formula	space group	case	functional	remark	result
zinc-blende gallium antimonide	No. 216	Zr(Ga)	DD-RSH-CAM	an unsure finite-size correction; spin-orbit coupling matters here, and is left out; less sure for a partly filled d or f shell; this method missed its lab check	transition level above valence band (+1/0) 0.33 eV; transition level below conduction band (+1/0) 0.68 eV; transition level above valence band (0/-1) 0.67 eV; transition level below conduction band (0/-1) 0.34 eV
clean Si(001) 2×1	-	reaction S (adatom) + Si (top layer) → S (top layer) + Si (adatom) (an adatom's exchange into the top layer), 2.36 nm² supercell	r²SCAN+rVV10	a bare dimer is flat rather than buckled in some state	zero-point correction to the reaction energy -0.04 eV
Y-substituted wurtzite Al0.67Sc0.33N (16.7% cation-site substitution)	-	(0001) thin film under +2% biaxial strain, one quasirandom Al24Sc16Y8N48 supercell	r²SCAN+rVV10	not checked against measurements	longitudinal sound speed along c at open circuit 7.70 km/s
unsupported 6-cation-layer (010) slab cleaved from ferroelectric o-HfO2 (Pca21)	-	peroxide-type oxygen adsorption on both sides, 1 O per side per 26 Å² cell, polar c-axis	one-shot HSE06 on r²SCAN+rVV10 orbitals and geometries	not checked against measurements	surface energy (mean of both faces, relative to the crystal and free O2 at 0 K) 2.07 J/m²; energy relative to the bulk monoclinic (P21/c) phase and free O2 at 0 K 639.3 meV per cation; energy of the crystal that it was cut from relative to the bulk monoclinic (P21/c) phase 71.9 meV per cation; energy change from the bare film (per O added as a peroxide, taking up O2, negative if favorable) 0.227 eV; change in ionisation energy from the bare film (from the bulk band edge, mean of both faces) -0.03 eV
AlHI2 on the mixed aluminum/rhodium-terminated RhAl (110) surface	-	-	detailed balance with unit sticking on rev-vdW-DF2	this method missed its lab check on binding energies; a bond is so stretched that an adsorbate may be little more than its pieces; some starts fell apart, so it may be short-lived	log10 of the desorption rate constant in s⁻¹ (200 °C) -15.3; log10 of the desorption rate constant in s⁻¹ (300 °C) -9.7; log10 of the desorption rate constant in s⁻¹ (400 °C) -5.8
decomposition of adsorbed SiBr2I to adsorbed SiBrI and adsorbed Br on the silicon-terminated (10-11) face of hexagonal MoSi2	-	-	harmonic transition-state theory on r²SCAN+rVV10//rev-vdW-DF2	the same calculation in rev-vdW-DF2 missed its lab check on barriers; the surface itself rearranges	log10 of the forward rate constant in s⁻¹ (200 °C) 8.8; log10 of the forward rate constant in s⁻¹ (300 °C) 9.5; log10 of the forward rate constant in s⁻¹ (400 °C) 10.0; log10 of the backward rate constant in s⁻¹ (300 °C, per site at unit coverages) 1.8
the reaction cyclo[CH2CH2CH2CH2CH2CH2CH2CH]* → cyclo[CH2CH2CH2CH2CH2CH2CHCH]* + H* on Ir(211)	-	-	rev-vdW-DF2	-	C-H distance in the transition state (breaking bond) 1.38 Å; magnitude of the transition state's imaginary frequency (rigid slab) 437 cm-1; net Bader charge on the adsorbate in the transition state 0.09 e; zero-point correction to the forward barrier -0.08 eV
bare Si(100) p(2×2) surface with tilted dimers	-	O atom (bonded to C, and to Si of the surface; O-C 1.20 Å, O-surface Si 1.95 Å) of intact adsorbed Cr(CO)6, coverage 0.85 × 10¹⁴ cm⁻²	r²SCAN on r²SCAN+rVV10 geometries	-	Bader charge of O (ground state) -1.35 e
F-doped β-Ga2O3 (C2/m, 5.56% of O sites substituted, 3.2×10²¹ cm⁻³)	-	neutral dopants periodically arranged on Cs sites adjoining 3 Ga (including 1 tetrahedral), undoped lattice constants from r2SCAN, SOC omitted	TASK on r²SCAN geometries	the same calculation in HSE06 missed its lab check; another form is close in energy, and other methods may prefer it	optical effective mass along a (undoped host with as many electrons in rigid bands) 0.648 m_e; optical effective mass along b (undoped host with as many electrons in rigid bands) 0.576 m_e; optical effective mass normal to a and b (undoped host with as many electrons in rigid bands) 0.571 m_e
non-crystalline InGaZnO4	-	O atom (bonded to 2 In and 2 Zn; 3.88 Å from the defect) at interstitial H (charge +1; as a hydroxyl; nearest metals In at 2.6 Å, In at 2.6 Å, In at 2.8 Å, Ga at 3.3 Å and In at 3.3 Å)	LAK on r²SCAN geometries	such values missed their lab check; a learned potential made the glass; the sign means little, as η is near 1	quadrupole coupling C_Q of ¹⁷O 3.38 MHz
aqueous cleavage of the Si-Si bond of SiF-Si at a corner of a ten-atom cage cut from silicon and capped with H, as on a (111) face (a cluster model of silicon) by water	-	3 additional explicit water molecules, pure water, associative mechanism	LC-ωPBE-D3(BJ)/SMD//B3LYP-D4	this method missed its lab check; the change with temperature is unreliable; a lower path may exist	log10 of the Eyring rate per bond in s⁻¹ (80 °C, in pure water) -5.9; log10 of the Eyring rate per bond in s⁻¹ (160 °C, in pure water) -3.9
amorphous SiO2 on amorphous InGaZnO4 (model 2)	-	Si atom (bonded to 4 O at 1.63 to 1.64 Å; 5.5 Å into the amorphous SiO2 from the interface) in a stack	PBEsol ΔSCF on HSE06 geometries	atoms' shifts narrowly missed their lab check; one small model of the interface; the frozen core made Si's shifts 12% too large in test molecules	core-level Si 2p binding-energy shift (relative to the mean line inside the amorphous SiO2) -0.03 eV; initial-state part of the Si 2p shift (relative to the mean line inside the amorphous SiO2) 0.00 eV; final-state (screening) part of the Si 2p shift (relative to the mean line inside the amorphous SiO2) -0.03 eV
OH⁻ + SiF(OH)2 fragmentation channel in DEA to gaseous SiF(OH)3	-	-	CCSD(T)//ωB97X-D3(BJ)	not checked against measurements	thermochemical threshold energy at 0 K 4.16 eV
the aqueous oxidation of the Si-Si bond of Si(OH)-Si under the dimer of a nine-atom cage cut from Si(100) and capped with H (a cluster model of silicon) by peracetic acid	-	3 further explicit waters, etchant at 1 mol/L, multistep oxidation	LC-ωPBE-D3(BJ)/SMD//B3LYP-D4	this method missed its lab check; the change with temperature is unreliable	log10 of the Eyring rate per bond in s⁻¹ (80 °C, 1 mol/L of etchant) -2.9
monoclinic HfO2, space group P21/c, with Y on 6.25% and Ta on 6.25% of cation sites	-	σ = 0, single SQS configuration, Hf28Y2Ta2O64	PBEsol	not checked against measurements	shortest edge of the pseudocubic cell 5.108 Å; middle edge of the pseudocubic cell 5.184 Å; longest edge of the pseudocubic cell 5.279 Å
MoO2Cl2* dissociation to MoOCl2* + O* at the (321) surface of molybdenum	-	-	r²SCAN+rVV10//rev-vdW-DF2	this method puts whole depositions too far uphill	reaction energy (each species adsorbed separately) -0.43 eV
pristine α-Al2O3(0001)	-	Ge atom (in Cl3Ge; bonded to 3 Cl, and to O of the surface) of reacted GeCl4 (split into Cl3Ge (on Al and O) and Cl (on Al)), coverage 0.73 × 10¹⁴ cm⁻²	r²SCAN ΔSCF on r²SCAN+rVV10 geometries	not checked against measurements; a 3p hole stands in for the 3d one; other products may be lower; less sure, as electrons probably drifted into a level that the hole pulls down	core-level Ge 3d5/2 binding-energy shift (relative to Ge bonded to 4 Cl in gaseous GeCl4) -1.31 eV; final-state (screening) part of the Ge 3d5/2 shift (relative to Ge bonded to 4 Cl in gaseous GeCl4) -1.05 eV
the gas-phase dissociation Zr(SH)4 → Zr(SH)3 + SH	-	-	ωB97M-V//ωB97X-D3(BJ)	not checked against measurements	bond dissociation energy at 0 K 3.77 eV
clean cobalt (0001) surface	-	reaction HfCl4 → HfCl3* + Cl* at a full inhibitor layer of ethanol (bound by EtOH → C2H5O* + ½ H2; 5.4 per nm²), less one molecule per cell,, surface cell area 1.47 nm²	r²SCAN+rVV10	the inhibitors move aside, over an unknown barrier; the reference layer relaxed to a lower form	reacting Hf-Cl distance at the transition state 3.42 Å; reacting Hf-Co distance at the transition state 2.82 Å; reacting Cl-Co distance at the transition state 2.26 Å
ZnS	F-43m	slip by 1/6[11-2] on (111), in the glide set, beside an intrinsic fault, as in twinning	r2SCAN	-	slip vector length 2.201 Å
alpha-quartz silica	No. 154	C(O)-F(i) complex, charge 0, spin 1/2, about C1 symmetry, nucleus: O with 2 Si at 1.61 to 1.62 Å, 2.79 Å from the atom with the most spin	PBEsol on HSE06 geometries	-	isotropic ¹⁷O hyperfine coupling a -4.27 MHz; axial ¹⁷O hyperfine coupling b (A∥ = a + 2b) -3.42 MHz; quadrupole coupling eQVzz/h of ¹⁷O -5.02 MHz; net spin on the atom (in its Voronoi cell) 0.021 electrons
tantalum diboride	No. 191	H trapped at a vacancy of B	r²SCAN+rVV10 on rescaled r²SCAN geometries	not checked against measurements; the real crystal is probably full of vacancies, unlike this ideal one	log10 of the vacancies per host atom needed to trap half of the H (100 °C) -22.2; log10 of the vacancies per host atom needed to trap half of the H (400 °C) -12.4; log10 of the vacancies per host atom needed to trap half of the H (800 °C) -7.9
Sc(acac)3 adsorbed on Al/Sc-terminated Al3Sc(111)	-	acac: acetylacetonate	rev-vdW-DF2	this method missed its lab check	adsorption energy (negative if bound) -2.92 eV; formation energy (against Sc(s), CH4(g), H2O(g) and H2(g)) 7.16 eV
non-crystalline Ga2O3	-	Ga atom (bonded to 4 O; 2.35 Å from the defect) at interstitial H (charge +1; as a hydroxyl; nearest metals Ga at 2.4 Å, Ga at 2.5 Å, Ga at 2.5 Å, Ga at 2.7 Å and Ga at 2.8 Å)	r2SCAN	not checked against measurements; a learned potential made the glass; without the cell's charged background, about 0.2 eV higher per unit of positive charge; with the core hole its sign may differ	initial-state Ga 1s binding-energy shift (relative to its element's mean in the defect-free film) 0.21 eV; initial-state Ga 1s binding-energy shift (relative to the same atom without the defect) 0.08 eV
the gas-phase reaction CH3NHCH2CH2N(CH3)CH3 → CH3N(CH3)CHCH2 + CH3NH2	-	-	RPBE//PBE0-D3(BJ)	the same calculation in ωB97M-V missed its lab check on main-group barriers	activation enthalpy at 298 K (one step) 246.1 kJ/mol
clean tungsten (110) surface	-	bis(tert-butylimido)bis(dimethylamido)molybdenum adsorbed on a full inhibitor layer of ethanol (bound by EtOH → C2H5O* + ½ H2; 6.7 per nm²), less one molecule per cell,, surface cell area 1.48 nm²	optB88-vdW//r²SCAN+rVV10	not checked against measurements; the reference layer relaxed to a lower form	molecular adsorption energy (negative if bound) -1.05 eV
Lu:HfO2 in the antipolar Pbca phase, 6.25 cation% Lu, with compensating V_O on 1.56% of O sites	-	σ = 0, single SQS configuration, Hf30Lu2O63	HSE06 on r²SCAN+rVV10 geometries	not checked against measurements	highest filled level relative to the polar Pca21 phase's (aligned at the anions) -0.10 eV; lowest empty level relative to the polar Pca21 phase's (aligned at the anions) -0.01 eV
aqueous [Ti(H3SiO4)(OH)3(H2O)2]	-	distorted octahedral, singlet, ligand bound by 1 O, protonated at O ×3; ligand, in any protonation state: silicate	B3LYP-D4/C-PCM with no outer waters	-	bond length from Ti to the ligand's O 1.885 Å; shortest bond length from Ti to hydroxide 1.837 Å; longest bond length from Ti to hydroxide 1.906 Å; shortest bond length from Ti to water 2.216 Å; longest bond length from Ti to water 2.355 Å
amorphous Ga-Zn oxide (Ga:Zn = 1:2)	-	Zn atom (neighbours O at 1.91, 1.97, 1.97 and 2.02 Å; nearest metal Zn at 2.74 Å; 4.38 Å from the defect) at an O vacancy (charge +1; the missing O was bonded to 2 Ga and 1 Zn; nearest metals Ga at 1.7 Å, Ga at 1.7 Å, Zn at 2.2 Å, Zn at 2.7 Å and Zn at 3.6 Å)	r2SCAN	a learned potential made the glass; this form is never the stable one in HSE06	net s spin on the atom (in its PAW sphere) 0.001 electrons; net p spin on the atom (in its PAW sphere) 0.002 electrons; net d spin on the atom (in its PAW sphere) 0.003 electrons
(-111)-oriented monoclinic ZrO2 after surface hydroxylation (4.5 × 10¹⁴ OH/cm² in bridging sites)	-	O atom (in HO2; bonded to H and O, and to Zr of the surface; donating an H bond to O) of reacted H2O2 (split into HO2 (on Zr) and H (on O)), coverage 0.75 × 10¹⁴ cm⁻²	r²SCAN+rVV10	other products may be lower	bond length O-H 0.99 Å; bond length O-O 1.48 Å; bond length O-Zr (to the surface) 2.45 Å; hydrogen-bond length from H to its acceptor (donated to O) 1.77 Å; height above the adsorbate-free surface's top heavy atom 0.7 Å
reaction Ru(tmm)* + O* → Ru* + CH2C(CH2)CH2O* on Ru(0001)	-	tmm: trimethylenemethane	harmonic transition-state theory on optB88-vdW//rev-vdW-DF2	the same calculation in rev-vdW-DF2 missed its lab check on barriers; the saddle is only one stage's, and another may be higher; a much lower path may exist; DFT didn't follow the whole path	log10 of the forward rate constant in s⁻¹ (200 °C, per site at unit coverages) -7.5; log10 of the forward rate constant in s⁻¹ (300 °C, per site at unit coverages) -3.9; log10 of the forward rate constant in s⁻¹ (400 °C, per site at unit coverages) -1.3; log10 of the backward rate constant in s⁻¹ (300 °C, per site at unit coverages) 4.4
aqueous cleavage of the Ge-Ge bond of GeH2(GeH3)-GeH3 (a cluster model of germanium) by water (helped by F⁻)	-	3 additional explicit water molecules, 1 M etchant, direct pathway without adduct formation	ωB97M-V/C-PCM//B3LYP-D4	this method missed its lab check; the change with temperature is unreliable; ωB97M-V's barriers for Ge and SiGe are far above those from measured etch rates	log10 of the Eyring rate per bond in s⁻¹ (80 °C, 1 mol/L of etchant) -11.4